[PBEsol against the same mixture] KCN [R3m], compare: mixture: formation energy with respect to competing phases (PBEsol) = 239 meV atom⁻¹
[PBEsol against the same mixture] CaSe·2H2O [P4mm], compare: mixture: formation energy with respect to competing phases (PBEsol) = 53 meV atom⁻¹
[PBEsol against the same mixture] orthorhombic LiRhSiO4 [Imma, No. 74], compare: mixture: formation energy with respect to competing phases (PBEsol) = 1 meV atom⁻¹
[PBEsol against the same mixture] cubic NiZnGe [F-43m, No. 216], compare: mixture: formation energy with respect to competing phases (PBEsol) = 69 meV atom⁻¹
[PBEsol against the same mixture] orthorhombic NbCoAs [Pnma, No. 62], compare: mixture: formation energy with respect to competing phases (PBEsol) = -105 meV atom⁻¹
[PBEsol against the same mixture] orthorhombic AlOF [Pmmn, No. 59], compare: mixture: formation energy with respect to competing phases (PBEsol) = 52 meV atom⁻¹
[PBEsol against the same mixture] Cr5As3 [Pnma], compare: mixture: formation energy with respect to competing phases (PBEsol) = 92 meV atom⁻¹
[PBEsol against the same mixture] monoclinic NaNi2GeO6 [C2/m, No. 12], compare: mixture: formation energy with respect to competing phases (PBEsol) = -2 meV atom⁻¹
[PBEsol against the same mixture] PbMo6S8 [R-3], compare: mixture: formation energy with respect to competing phases (PBEsol) = 23 meV atom⁻¹
[PBEsol against the same mixture] tetragonal Ta4MoC5 [I4/m, No. 87], compare: mixture: formation energy with respect to competing phases (PBEsol) = 59 meV atom⁻¹
[PBEsol against the same mixture] spinel ZnSc2Se4, compare: mixture: formation energy with respect to competing phases (PBEsol) = 25 meV atom⁻¹
[PBEsol against the same mixture] Ni3Pb2Se2 shandite, compare: mixture: formation energy with respect to competing phases (PBEsol) = 47 meV atom⁻¹
[PBEsol against the same mixture] trigonal NaAgTiF6 [P-31c, No. 163], compare: mixture: formation energy with respect to competing phases (PBEsol) = 30 meV atom⁻¹
[PBEsol against the same mixture] hexagonal MnPO3F [P6_3mc, No. 186], compare: mixture: formation energy with respect to competing phases (PBEsol) = 11 meV atom⁻¹
[PBEsol against the same mixture] orthorhombic Ru8B7P [Amm2, No. 38], compare: mixture: formation energy with respect to competing phases (PBEsol) = 30 meV atom⁻¹
[PBEsol against the same mixture] tetragonal CaS·2H2O [P4mm, No. 99], compare: mixture: formation energy with respect to competing phases (PBEsol) = 69 meV atom⁻¹